DFT results

crystal; symmetry; method; remark; relative total energy (Fm-3m phase taken as zero) [meV per atom]
AuPF6; F-43m; DFT-PBEsol; -; -20.54
Ni2CuSn intermetallic; Pmmn; WC; doubtful: it includes the strain energy of another functional's geometry; -11.27
copper germanide (Cu2Ge); P4/nmm; r²SCAN+rVV10; doubtful: it includes the strain energy of another functional's geometry; -88.64